{"compound": "Hf3O3N2", "space_group": "Cm", "method": "r2SCAN meta-GGA", "bulk over shear modulus": 2.40, "longitudinal sound speed [km/s]": 5.77, "transverse sound speed [km/s]": 2.99, "mean sound speed [km/s]": 3.34, "Debye temperature [K]": 413, "minimum lattice thermal conductivity [W/(m K)]": 1.1}
{"compound": "La2Hf2O5S2", "space_group": "I4/mmm", "method": "r2SCAN meta-GGA", "bulk over shear modulus": 2.29, "longitudinal sound speed [km/s]": 5.59, "transverse sound speed [km/s]": 2.94, "mean sound speed [km/s]": 3.29, "Debye temperature [K]": 375, "minimum lattice thermal conductivity [W/(m K)]": 0.94}
{"compound": "Ca2RhCuIn", "space_group": "Imm2", "method": "r2SCAN meta-GGA", "remark": "metallic, and in good metals electrons carry most of the heat", "bulk over shear modulus": 2.39, "longitudinal sound speed [km/s]": 4.26, "transverse sound speed [km/s]": 2.21, "mean sound speed [km/s]": 2.47, "Debye temperature [K]": 262, "minimum lattice thermal conductivity [W/(m K)]": 0.61}
{"compound": "TiMnRhAl", "space_group": "I-4m2", "method": "r2SCAN meta-GGA", "bulk over shear modulus": 2.33, "longitudinal sound speed [km/s]": 5.84, "transverse sound speed [km/s]": 3.05, "mean sound speed [km/s]": 3.42, "Debye temperature [K]": 419, "minimum lattice thermal conductivity [W/(m K)]": 1.1}